Calculated properties

crystal  symmetry  system  theory  remark  result
adsorbate-free AlN(10-10)  -  ordered monolayer of the phosphonic acid C11H23O3P (R-PO(OH)2 → RPO3H* + H*, R = undec-10-enyl, H* on a surface anion), Γ = 2.59 molecules nm⁻², 2/cell  BEEF-vdW on rev-vdW-DF2 geometries  this kind of calculation missed its lab check; such changes were mostly too negative; protons moved, so the layer isn't quite the equation's product  Φ_coated − Φ_uncoated (step in E_vac at zero band bending) 1.10 eV
wurtzite gallium nitride  P63mc, no. 186  Ca_Ga-B_Ga, charge 0, Cs symmetry, local vibrational mode: the 8th highest of 9, in a phonon gap  r2SCAN  its lab check passed, but had no case like this  harmonic vibrational frequency 439 cm^-1; harmonic vibrational frequency with the defect's ¹¹B replaced by ¹⁰B 443 cm^-1
bare monoclinic ZrO2(001)  -  ordered monolayer of the thiol C18H38S (R-SH → RS* + H*, R = octadecyl, H* on a surface anion), 2.48 molecules per nm², 2 per cell  rev-vdW-DF2  this kind of calculation missed its lab check; such tilts were far too large; includes a rearrangement of the surface  mean θ_tilt (tail axis to surface normal) 65 °
gas-phase dissociative ionization e⁻ + Hf(OMe)3(OSiMe3) → Hf(OMe)2(OSiMe3) + OCH3⁺ (rearranged) + 2 e⁻  -  -  r²SCAN-D4//ωB97X-D3(BJ)  not checked against measurements  0 K thermochemical limit for the reaction 12.34 eV
O-vacancy defect near the interface between Al2O3 and Al0.25Ga0.75N(0001)  -  1.1 Å into the amorphous Al2O3 from interface 2, the N face, (000-1), of Al0.25Ga0.75N against Al2O3, total charge +2, reaction: among the atoms of H in the O vacancy + H on a nearby anion, a step that breaks Al-O, Al-O, O-Al and O-H and forms O-H  r²SCAN + harmonic transition-state theory  one path at one site in one model; a more direct path may be much lower; only H's modes are counted, with one too many at the saddle; no tunnelling; not checked against measurements  forward H/D kinetic isotope effect at 125 °C 2.4; forward H/D kinetic isotope effect at 400 °C 1.6; kr,H/kr,D at 125 °C 2.5; kr,H/kr,D at 400 °C 1.6
bare wurtzite ZnO(10-10)  -  ordered monolayer of the carboxylic acid C7HF5O2 (R-COOH → RCOO* + H*, R = pentafluorophenyl, H* on a surface anion), Γ = 2.98 molecules nm⁻², 1/cell  rev-vdW-DF2  -  mean count of surface attachment bonds 2 per molecule; mean d(O_mol–Zn_surf) 2.02 Å
AlAs  F-43m  O on As's site at the Al core of the 90° Shockley partial, Burgers vector 1/6⟨112⟩, line along ⟨110⟩, glide plane (111), core structure: glide set, with the double-period reconstruction, one defect per 16.1 Å of line  r2SCAN  not checked against measurements  Fermi level above the bulk VBM at which the defect in the bulk changes between charge states +1 and 0 1.14 eV; Fermi level above the bulk VBM at which the defect in the bulk changes between charge states 0 and -1 1.29 eV
aqueous cleavage of the Si-O bond of Si(CH3)2-O in the ring Si(CH3)2O(SiH2O) (a cluster model of a low-k organosilicate) by F⁻  -  explicit solvation by 3 further H2O, 1 mol dm⁻³ etchant, by an associative mechanism  ωB97M-V/C-PCM//B3LYP-D4  this method missed its lab check  Gibbs free energy change at 25 °C from the separated reactants to transition state 1 (Si-F bond-forming step) 39.4 kJ/mol; G(adduct intermediate) − G(separated reactants) at 25 °C 2.4 kJ/mol; free energy of the second transition state (Si–O bond breaking) relative to the isolated reactants at 25 °C 9.6 kJ/mol; relative free energy of the product complex (PC) at 25 °C, with the sum of the isolated reactants set to zero -60.4 kJ/mol
isolated W atom adsorbed on Rh(111) covered by two pseudomorphic Ir overlayers  -  -  RPBE  not checked against measurements; the added element's arrangement is assumed  activation energy for adatom hopping along the easiest direction 0.637 eV
wurtzite AlN(0001) capacitor with shorted MoSi2(110) electrodes  -  8 cation planes thick, tetragonal MoSi2 strained to fit the film, abrupt single-domain model, polarized from bottom to top, with one N vacancy in the outermost layer at the bottom interface, one per 75 Å², neutral cell  PBEsol on r²SCAN+rVV10 geometries  not checked against measurements; an electrode reconstructed  uncorrected vacancy formation energy referenced to N2 at 0 K 3.26 eV
aqueous conversion of [Pd(C2H6NO)(H2O)2]⁺ (square planar, singlet, ligand bound by 1 alcohol O and 1 amine N) to [Pd(C2H7NO)(OH)(H2O)2]⁺ (square planar, singlet, ligand bound by 1 amine N, protonated at alcohol O)  -  balanced by liquid water; ligand, in any protonation state: ethanolamine  ωB97M-V/SMD//B3LYP-D4 with no outer waters  not checked against measurements  ΔG⦵ at 25 °C 15.3 kJ/mol
rutile SnO2  P42/mnm  C on O's site, net spin 0 μB at charge 0 and 1 μB at charge -1  r2SCAN  one charge is never the lowest (negative U); a lower electronic state was found; such barriers missed their lab check, and real ones can be far lower  height of the crossing point above the initial-state minimum in the configuration coordinate diagram, electron capture at q = 0 0.01 eV; Marcus-theory energy barrier to electron capture, initial charge 0 0.01 eV; classical hole capture barrier at charge -1 from the configuration coordinate diagram 0.09 eV; Marcus barrier for hole capture in charge state -1 0.08 eV
amorphous Al2O3 with 7.2 F per nm²  -  surface O atom (bonded to 3 Al; 3.7 Å below the adsorbate-free surface's top heavy atom) beside intact adsorbed GaEt3, coverage 0.90 per nm²  HSE06 ΔSCF on r²SCAN+rVV10 geometries  its lab check passed, but had no case like this; one small patch, and a learned potential made the glass; the surface is metastable, as it has a lower form; a bond of the surface opens  O 1s core ionization energy (relative to the vacuum level of the surface with no adsorbate, calibrated using one experimental peak) 537.49 eV; ΔBE(O 1s) vs. the substrate peak -0.23 eV
quartz-type germanium dioxide  -  Si_Ge defect, charge 0, C2 symmetry, local vibrational mode: the highest of 10  r2SCAN  its lab check passed, but had no case like this; may lie within the host's longitudinal optical band  ²⁸Si→³⁰Si isotope shift of the harmonic frequency for the defect's Si atom -8.1 cm^-1
amorphous In-Zn oxide (In:Zn = 1:3)  -  O atom (bonded to 2 In and 2 Zn; 2.58 Å from the defect) at an O vacancy holding one H (charge -1; as H on metal; the missing O was bonded to 2 In and 2 Zn; nearest metals Zn at 1.9 Å, In at 1.9 Å, Zn at 2.1 Å, In at 2.4 Å and Zn at 2.7 Å)  r2SCAN  not checked against measurements; a learned potential made the glass; it may ionize in a larger cell; metals trap two of the electrons, and in HSE06 such forms are almost never as stable as charge +1; without the cell's charged background, about 0.2 eV higher per unit of positive charge; with the core hole its sign may differ  initial-state O 1s core-level shift (CLS) from the mean O binding energy in the defect-free film 0.06 eV; ΔEB(O 1s, initial state) with respect to the same site in the defect-free cell 0.01 eV
zinc blende Si0.5Ge0.5  -  Mn_Si defect, an ordered alloy, charge -1, spin 2, about Cs symmetry, nucleus: Mn with 4 Ge at 2.46 to 2.52 Å, part of the defect and with the most spin  r²SCAN on HSE06 geometries  not checked against measurements; may be spin-contaminated  nuclear quadrupole coupling constant of ⁵⁵Mn 54.8 MHz